Simulation summary

Zr₂CO (Pmma)
functional: PBEsol
electronic density of states near the Fermi level (within about 0.2 eV): 0.263 states/eV per atom
G_VRH: 135.0 GPa
VRH-averaged elastic modulus E: 337.2 GPa
Poisson's ratio ν_H in the Hill approximation: 0.249
longitudinal acoustic velocity (polycrystalline average): 7.520 km/s
aggregate shear-wave velocity V_S: 4.349 km/s

Cu₂Al₂SeSTe₂ (C2), +3% uniaxial deformation along [010], cell otherwise fixed
functional: Hartree-Fock
calculated E_g^dir: 7.773 eV